First-principles data

water-solvated [CoF(OH)(H2O)4] complex, S = 3/2 state in an octahedral environment
functional: B3LYP-D4/C-PCM with no outer waters
bond length from Co to F: 1.973 Å
bond length from Co to hydroxide: 1.958 Å
shortest bond length from Co to water: 2.223 Å
longest bond length from Co to water: 2.245 Å